First-principles data

DFT-r2SCAN gives ThMn2Cu2 in I4/mmm a density of 8.67 g/cm³, a cohesive energy of 4.10 eV/atom and a states at Fermi level of 0.713 per eV per atom.
DFT-r2SCAN predicts that ordered Np2Se3.5S1.5 in Pm (remark: the magnetic order is undecided) has a largest atomic moment of 3.55 μB, a magnetisation of 0.52 T, a size of the spin polarisation at Fermi level of 83 % and a lead of parallel spins over the best other order of 4 meV per magnetic atom.